Crystal; Space group; Case; Method; Remark; Substitution energy [eV]
lanthanum iron aluminum oxide La2FeAlO6; R-3; nickel atom occupying an iron lattice site (Ni_Fe), 1 in 4; PBEsol; -; 0.82
Mo2 S3 Se1; R3m; gallium atom occupying a molybdenum lattice site (Ga_Mo) (next to 6 S), 1 in 8; r2SCAN+rVV10; doubtful: it includes the strain energy of another functional's geometry; 4.61
tantalum tungsten selenide TaWSe4; P-6m2; molybdenum atom occupying a tungsten lattice site (Mo_W), 1 in 4; PBE+D3(BJ); -; -0.39
TaHfSe4; P-6m2; Br substituting for Se (next to 3 Hf), 1 in 16; PBE; doubtful: it includes the strain energy of another functional's geometry; -0.74
cobalt nickel silicide Co3NiSi8; Pmmm; arsenic atom occupying a silicon lattice site (As_Si) (next to 4 Co), 1 in 16; PET-OMat-S (machine-learned potential); -; 0.79
C4 Nb1 Si3; P3m1; phosphorus atom occupying a carbon lattice site (P_C) (site 2 of 4), 1 in 16; PET-OMAD-S (machine-learned potential); -; 0.56
3C-SiC; F-43m; phosphorus atom occupying a carbon lattice site (P_C), 1 in 16; PBEsol; -; 1.86
C1 Mo1 N1 Ti1; P3m1; silicon atom occupying a carbon lattice site (Si_C) (site 2 of 2), 1 in 8; PET-MAD-S 1.6 (machine-learned potential); -; 2.06
hafnium tantalum carbide HfTa2C3; C2/m; phosphorus atom occupying a carbon lattice site (P_C) (site 1 of 2), 1 in 15; r2SCAN; -; 1.87
willemite-II Si3N4; -; carbon atom occupying a nitrogen lattice site (C_N), 1 in 16; PBEsol; -; 3.31
N2 Sb1 Th2; I4/mmm; tin atom occupying an antimony lattice site (Sn_Sb), under -2% of biaxial strain in the (001) plane, 1 in 5; PBEsol; -; 0.73
titanium nickel silicide TiNiSi2; Pmmm; iron atom occupying a nickel lattice site (Fe_Ni), 1 in 8; r2SCAN; -; 0.92
Bi2 Ga2 In1 Sb1; P3m1; lead atom occupying a gallium lattice site (Pb_Ga) (next to 4 Bi), 1 in 8; r2SCAN; -; 0.60
Li₃BN₂; No. 136; zinc incorporated on the boron sublattice, substituted fraction x = 1/4; r2SCAN; -; 5.43
hafnium zirconium selenide HfZrSe4; P-3m1; phosphorus atom occupying a selenium lattice site (P_Se) (site 4 of 4), 1 in 24; PBE+D3(BJ); -; 1.81
magnesium aluminum sulfide MgAl2S4; Pnma; germanium atom occupying an aluminum lattice site (Ge_Al) (4-fold site), 1 in 8; r2SCAN; doubtful: it includes the strain energy of another functional's geometry; 3.48